DFT results

When an S atom (bonded to 2 O, and to O of the surface) of intact adsorbed SO2 on hydroxylated monoclinic HfO₂(1̄11) surface (2.3 terminal OH/nm², 2.3 bridging OH/nm²) (coverage 0.76 per nm²) is calculated with r2SCAN ΔSCF on r2SCAN+rVV10 geometries (remark: not checked against measurements; less sure, as electrons probably drifted into a level that the hole pulls down), the XPS chemical shift of S 2p3/2 vs. S bonded to 2 O in SO₂(g) is -2.28 eV and the final-state contribution to the S 2p3/2 core-level shift relative to S bonded to 2 O in gas-phase SO₂ is -2.23 eV.